Computed values

## cubic La4As3N in Pm-3m
PBE results
density: 6.033 g/cm³
mean distance to the nearest neighbour: 3.012 Å
lattice constant a: 6.024 Å
mean distance from N to its 6 nearest neighbours: 3.012 Å
mean distance from As to its 6 nearest neighbours: 3.012 Å

## ScTi3N4 in Pm-3m
PBEsol results
density: 5.227 g/cm³
mean distance to the nearest neighbour: 2.134 Å
lattice constant a: 4.267 Å
mean distance from Ti to its 6 nearest neighbours: 2.134 Å
mean distance from Sc to its 6 nearest neighbours: 2.134 Å

## rhombohedral NaLiGeTeO6 in R3
PBEsol results
density: 4.576 g/cm³
mean distance to the nearest neighbour: 1.959 Å
lattice constant a: 5.088 Å
mean distance from Na to its 6 nearest neighbours: 2.394 Å

## monoclinic MgCd2Hg3S6 in Cm
r2SCAN results
density: 5.725 g/cm³
mean distance to the nearest neighbour: 2.513 Å
lattice constant a: 7.193 Å
lattice constant b: 12.46 Å
lattice constant c: 7.164 Å
β of the conventional cell: 109.5 °

## orthorhombic Ni12Al2BiSb in Fmm2
PBEsol results
density: 9.486 g/cm³
mean distance to the nearest neighbour: 2.497 Å
lattice constant a: 8.293 Å
lattice constant b: 10.41 Å
lattice constant c: 8.833 Å
mean distance from Bi to its 12 nearest neighbours: 2.618 Å

## orthorhombic LaTh2Ir3Cd3 in Amm2
r2SCAN results
density: 12.37 g/cm³
mean distance to the nearest neighbour: 2.872 Å
lattice constant a: 4.072 Å
lattice constant b: 13.32 Å
lattice constant c: 7.513 Å
mean distance from Th to its 11 nearest neighbours: 3.226 Å

## tetragonal LaYScAlO6 in I-4
PBEsol results
density: 5.738 g/cm³
mean distance to the nearest neighbour: 2.007 Å
mean distance from Al to its 6 nearest neighbours: 1.899 Å
mean distance from Sc to its 6 nearest neighbours: 2.049 Å

## hexagonal Sr7Mg in P-6m2
r2SCAN results
density: 2.573 g/cm³
mean distance to the nearest neighbour: 4.123 Å
lattice constant a: 8.376 Å
lattice constant c: 6.774 Å
mean distance from Sr to its 12 nearest neighbours: 4.178 Å
mean distance from Mg to its 12 nearest neighbours: 4.156 Å

## monoclinic InZnSiN3 in Cc
r2SCAN results
density: 5.848 g/cm³
mean distance to the nearest neighbour: 1.847 Å
lattice constant a: 9.749 Å
lattice constant b: 5.640 Å
lattice constant c: 5.171 Å
β of the conventional cell: 90.08 °

## orthorhombic Co2ZrSi2 in Fmmm
PBEsol results
density: 6.702 g/cm³
mean distance to the nearest neighbour: 2.350 Å
mean distance from Zr to its 16 nearest neighbours: 2.949 Å

## monoclinic Ta4AsP3 in C2
PBE results
density: 11.35 g/cm³
mean distance to the nearest neighbour: 2.542 Å
lattice constant a: 4.766 Å
lattice constant b: 11.48 Å
lattice constant c: 4.765 Å
β of the conventional cell: 90.33 °

## monoclinic Al4AsPSb2 in Cm
PBE results
density: 3.666 g/cm³
mean distance to the nearest neighbour: 2.498 Å
lattice constant a: 13.85 Å
lattice constant b: 4.187 Å
lattice constant c: 7.258 Å
β of the conventional cell: 100.1 °